Calculated properties

Compound; Symmetry; Case; Theory; Remark; Result; experimental value
Ba2GaSbO6; Fm-3m; at 300 K; r2SCAN; -; "median mean free path of heat-carrying phonons 23 nm; median speed of heat-carrying phonons 3.3 km/s; median phonon lifetime (heat-carrying modes) 7.6 ps"; -
LaSiP3; No. 14; -; HSE06 with spin–orbit coupling; -; electrical conductivity per relaxation time σ/τ of the undoped material at 900 K 0.0046 ×10¹⁸ per Ω m s; -
BaGa2Te4; No. 125; absolute temperature 600 K; r²SCAN+rVV10; -; "percentage ratio of third-order to harmonic forces under classical thermal sampling 29; percent of heat-carrying phonon scattering due to four-phonon processes 14; wave-like tunneling share of κ_L in percent 11"; -
Ca2HfTiO6; No. 14; -; r2SCAN; -; "root mean square displacement (RMSD) of Ca along the crystallographic a axis at 298 K 0.082 Å; RMS atomic displacement (Ca, b axis, 298 K) 0.081 Å; u_rms,∥c(Ca, 298 K) 0.085 Å; root mean square displacement (RMSD) of Hf along the crystallographic a axis at 298 K 0.057 Å; RMS atomic displacement (Hf, b axis, 298 K) 0.056 Å; u_rms,∥c(Hf, 298 K) 0.057 Å"; -
Sr3In2P4; No. 58; n-type carriers; HSE06 with spin–orbit coupling; -; peak thermoelectric power factor per relaxation time at 300 K for a thermopower magnitude of 100 μV/K or more 2.4 ×10¹⁰ W/(m K² s); -
cubic Na3Sb; Fm-3m; -; r²SCAN+rVV10; -; isochoric specific heat capacity (298 K) 0.505 J/g·K; -
anorthite (CAS2); No. 2; -; r2SCAN; -; static dielectric constant 7.2; static permittivity 6.88 (anorthite)
Cs3ZnCl5; No. 140; -; r²SCAN+rVV10; -; "rms atomic displacement of cesium per Cartesian direction at 0 K 0.051 Å; rms atomic displacement of zinc per Cartesian direction at 0 K 0.052 Å; rms atomic displacement of chlorine per Cartesian direction at 0 K 0.069 Å"; -
RbInTe2; No. 140; -; HSE06 with spin–orbit coupling; -; "intrinsic a-axis thermopower at 900 K -449 μV K⁻¹; S_c (undoped, 900 K) -594 μV K⁻¹"; -
Tl2SiS3; No. 2; n-type carriers; r²SCAN with spin–orbit coupling; -; "thermopower S with 1e+18 carriers/cm³ at 300 K -591 μV K⁻¹; thermopower S with 1e+19 carriers/cm³ at 300 K -393 μV K⁻¹; thermopower S with 1e+20 carriers/cm³ at 300 K -202 μV K⁻¹; thermopower S with 1e+21 carriers/cm³ at 300 K -53 μV K⁻¹"; -
rhodium oxyhydroxide; No. 31; absolute temperature 600 K; r2SCAN; -; "phonon frequency below which 50% of the heat is carried 134 cm⁻¹; phonon frequency below which 90% of the heat is carried 222 cm⁻¹"; -
calcium ferrite-type magnesium aluminate; -; n-type carriers; HSE06 with spin–orbit coupling; -; "thermopower S with 1e+18 carriers/cm³ at 600 K -460 μV K⁻¹; thermopower S with 1e+19 carriers/cm³ at 600 K -266 μV K⁻¹; thermopower S with 1e+20 carriers/cm³ at 600 K -100 μV K⁻¹"; -
FeSeS; No. 31; absolute temperature 300 K; r2SCAN; -; "percentage ratio of third-order to harmonic forces under classical thermal sampling 10; percent of heat-carrying phonon scattering due to four-phonon processes 3; wave-like tunneling share of κ_L in percent 0.00"; -
Cu2MgSiSe3S; Cm; -; r2SCAN; -; isochoric specific heat capacity (298 K) 0.405 J/g·K; -
MnV(PO4)2F2; P-1; at 600 K; r²SCAN+U; -; "median heat-carrier speed in the most thermally conductive direction 2.7 km/s; median relaxation time of heat-carrying phonons along the highest-κ direction 2.1 ps"; -
MoSi2O6; No. 15; -; r²SCAN+U; has imaginary modes; "largest imaginary phonon frequency -102 cm⁻¹; upper limit of the phonon spectrum 1203 cm⁻¹; frequency of the highest longitudinal optical (LO) mode at the Γ point 1203 cm⁻¹"; -